the reaction hfac* → CF3C(O)CC(CF3)O* + H* on Al/Cu-terminated θ-CuAl2(101), hfac: hexafluoroacetylacetonate / harmonic transition-state theory on r2SCAN+rVV10//rev-vdW-DF2 (remark: the same calculation in rev-vdW-DF2 missed its lab check on barriers; the surface itself rearranges) / log10 of the forward rate constant in s⁻¹ (200 °C) -1.3 / log10 of the forward rate constant in s⁻¹ (300 °C) 1.3 / log10 of the forward rate constant in s⁻¹ (400 °C) 3.1 / log10 of the backward rate constant in s⁻¹ (300 °C, per site at unit coverages) 1.9
4H-silicon carbide, substitutional phosphorus on the silicon site adjacent to substitutional scandium on the silicon site, 4H polytype, charge +1, spin 1/2, on the quasi-cubic site of Si and the quasi-cubic site of Si, about C1 symmetry, nucleus: C with 4 Si at 1.87 to 1.90 Å, 2.81 Å from the atom with the most spin / DD-PBE0 on HSE06 geometries / isotropic ¹³C hyperfine coupling a 9.86 MHz / axial ¹³C hyperfine coupling b (A∥ = a + 2b) 7.17 MHz / net spin on the atom (in its Voronoi cell) 0.064 electrons
magnesium oxide, substitutional scandium on the magnesium site adjacent to an oxygen-site vacancy, charge 0, spin 1/2, about C2v symmetry, nucleus: O with 6 Mg at 2.07 to 2.11 Å, 4.61 Å from the atom with the most spin, mean of 2 alike / HSE06 / isotropic ¹⁷O hyperfine coupling a 4.26 MHz / axial ¹⁷O hyperfine coupling b (A∥ = a + 2b) 0.28 MHz / quadrupole coupling eQVzz/h of ¹⁷O -0.11 MHz / net spin on the atom (in its Voronoi cell) -0.003 electrons / net p spin on the atom (in its PAW sphere) -0.002 electrons
interstitial hydrogen near the interface between Al₂O₃ and Ge(001), 2.2 Å into the amorphous Al2O3 from interface 2, the lower (001) face of Ge against Al2O3, bonded to 1 O at charge +1, bonded to 1 O at charge -1 / HSE06 (remark: one site in one model; the H stays a proton, with its electrons on the stack's own atoms; this method missed its lab check) / effective correlation energy U (charge 0) -0.82 eV
Re on W's site in amorphous Ru46W28N26, mean over sites / PBEsol on r2SCAN geometries (remark: not checked against measurements; a learned potential made the glass; only 2 sites gave a value) / substitution energy (against bulk Re and bulk W) 0.68 eV
amorphous gallium-zinc oxide (1:1 Ga:Zn), O atom (bonded to 1 Ga and 2 Zn at 1.86 to 2.04 Å), no defects, quench #6 / r2SCAN (remark: such values missed their lab check; a learned potential made the glass; the sign means little, as η is near 1) / quadrupole coupling C_Q of ¹⁷O -3.57 MHz / field-gradient asymmetry η 0.90
AlSb (F-43m), I on Sb's site / DD-RSH-CAM (remark: spin-orbit coupling matters here, and is left out) / transition level above valence band (+2/0) 1.19 eV / transition level below conduction band (+2/0) 0.61 eV
amorphous indium gallium zinc oxide with an atomic ratio of In:Ga:Zn = 2:1:1, Ga atom (bonded to 5 O; 2.42 Å from the defect) at an O vacancy (charge +2; the missing O was bonded to 2 In, 1 Ga and 1 Zn; nearest metals In at 2.1 Å, Ga at 2.4 Å, In at 2.7 Å, Zn at 2.7 Å and In at 3.5 Å) / r2SCAN (remark: not checked against measurements; a learned potential made the glass; without the cell's charged background, about 0.2 eV higher per unit of positive charge; with the core hole its sign may differ) / initial-state Ga 1s binding-energy shift (relative to its element's mean in the defect-free film) 0.38 eV / initial-state Ga 1s binding-energy shift (relative to the same atom without the defect) 0.23 eV
BP (F-43m), Sb on B's site at the coherent twin boundary on (111), a rotation twin, charge 0, relative to its site in the bulk / r2SCAN (VASP) (remark: not checked against measurements; a lower structure may be missing) / site energy (1.0 Å from the fault's middle towards the anion face, in hexagonal stacking) 0.122 eV / site energy (1.6 Å from the fault's middle towards the cation face, in cubic stacking) -0.119 eV / site energy (3.6 Å from the fault's middle towards the anion face, in cubic stacking) 0.146 eV / site energy (4.3 Å from the fault's middle towards the cation face, in cubic stacking) 0.082 eV / site energy (6.9 Å from the fault's middle towards the cation face, in cubic stacking) 0.014 eV
Ge dangling bond back-bonded to three Ge atoms near the GeO₂/Ge(001) interface, 1.5 Å into the Ge from interface 2, total charge 0, reaction: Ge• + NH3 → Ge-NH2 + H / r2SCAN (remark: one path at one site in one model; the bonds that change differ from those named; the released atom ends up bonded, not free; not checked against measurements) / energy of the initial state relative to the neutral dangling bond alone and NH3 in the gas -0.11 eV / energy of the transition state relative to the neutral dangling bond alone and NH3 in the gas 1.23 eV
C on Ga's site with added H near the interface of Si3N4 on the polar faces of GaN, in the GaN, 3.7 Å away from interface 1 with Si₃N₄, gallium face (0001) / HISS (remark: one site in one model; shallow levels aren't counted; the passivant doesn't stay bonded at the defect) / stable charge with the Fermi level at the VBM of GaN 2 e / stable charge with the Fermi level at the CBM of GaN 0.00 e
bond-cleaving attack of F⁻ in water on the Ti–N bond of Ti(OH)₃-NHTi(OH)₃ (a model cluster for an oxidized Ti nitride surface), explicit solvation by 3 further H2O, 1 mol dm⁻³ etchant, mechanism in which the metal first coordinates the new ligand / ωB97M-V/SMD//B3LYP-D4 (remark: this method missed its lab check; the metal has fewer neighbors than in many solids, so may react far more easily than its film; the metal may hold too few waters; ωB97M-V's barriers on metals are below measured ones; forms with a further bridge, which can be much lower, were left out) / Gibbs energy barrier at 25 °C (largest rise from the reactants or any minimum reached first) 24.8 kJ/mol / log10 of the Eyring rate per bond in s⁻¹ (25 °C, 1 mol/L of etchant) 8.4